wurtzite-kesterite CZSiS, Cd-on-Cu substitution (site 2 of 2), 1 in every 8 substituted | GGA-PBEsol | ΔE_sub 1.6 eV
monoclinic KAs2 (space group C2/m, No. 12) | r2SCAN+D3(BJ)-ATM (remark: doubtful: it includes the strain energy of another functional's geometry) | formation enthalpy -0.5 eV/atom [experiment: KAs2 (phase not stated): formation enthalpy -127.2 kJ/mol (298 K)]
monoclinic In6GaSn2 (space group C2/m, No. 12), neutral Sn vacancy, supercell of 27 atoms | r²SCAN | near-Fermi-level density of states (DOS, window half-width ≈ 0.4 eV) 0.461 states/eV per atom
orthorhombic InB4P5 (space group Imm2, No. 44), Si-on-In substitution, 1 in every 5 substituted | r2SCAN+SOC | near-Fermi-level density of states (DOS, window half-width ≈ 0.4 eV) 0.095 states/eV per atom
tetragonal Ti2CrPt9 (space group P4/mmm, No. 123), Mo-on-Cr substitution, 1 in every 4 substituted | GGA-PBEsol (remark: doubtful) | total spin moment per cell 11.24 μ_B
trigonal LaIr2O6 (space group P-31m, No. 162), neutral O vacancy, supercell of 27 atoms | r²SCAN | near-Fermi-level density of states (DOS, window half-width ≈ 0.4 eV) 0.482 states/eV per atom | spin polarization around the Fermi energy -36.44 % | total spin moment per cell 8.939 μ_B | maximum site-projected spin moment 0.744 μ_B
trigonal Pb2CdSTe2 (space group P-3m1, No. 164), (11-20) facet, 13.0 Å thick | HISS+SOC (remark: doubtful: the cells may differ in a second way, such as a distortion that only some of them made, so their differences needn't come from the stated change) | ionization potential 5.3 eV
monoclinic TiPd7 (space group C2/m, No. 12), Ni-on-Pd substitution (next to 12 Pd), 1 in every 28 substituted | r²SCAN | ΔE_sub 0.4 eV
tetragonal TiIrGa5 (space group P4/mmm, No. 123), Si-on-Ga substitution (11-fold site), 5% Si doping | r²SCAN | unit cell dimension a 4.214 angstrom | c 6.376 angstrom | average distance from the impurity site to the 11 nearest atoms 2.775 angstrom | lattice volume change on a per-atom basis 0.192 %
L12 TiAl3 (space group Pm-3m), Na substituting for Ti, 1 in 8 | r²SCAN | unit cell dimension a 3.977 angstrom | average distance from the impurity site to the 12 nearest atoms 2.853 angstrom | lattice volume change on a per-atom basis 1.560 %
nickel, substitutional Sb, 1 in every 27 substituted | GGA-PBEsol | near-Fermi-level density of states (DOS, window half-width ≈ 0.4 eV) 1.499 states/eV per atom | spin polarization around the Fermi energy -55.50 % | maximum site-projected spin moment 0.626 μ_B
monoclinic barium dicarbide (space group C2/c, No. 15) | mBEEF | theoretical minimum vertical band gap 2.743 eV
CdI2-type titanium(IV) telluride | r2SCAN+rVV10 | near-Fermi-level density of states (DOS, window half-width ≈ 0.4 eV) 0.459 states/eV per atom
tetragonal Sc2ZrAlC (space group P4/mmm, No. 123), neutral Sc vacancy, supercell of 30 atoms | r²SCAN (remark: doubtful: the cell, or its vacuum, may be too small for this result) | mean outward relaxation of the nearest neighbours around the defect 0.044 angstrom
trigonal Sc3GeS2 (space group P-3m1, No. 164), Ta-on-Sc substitution (next to 6 S), 16.7% Ta doping | r2SCAN+SOC | near-Fermi-level density of states (DOS, window half-width ≈ 0.4 eV) 0.429 states/eV per atom
monoclinic Ni3AgSn2Bi (space group Cm, No. 8) | GGA-PBEsol | bulk modulus 112 GPa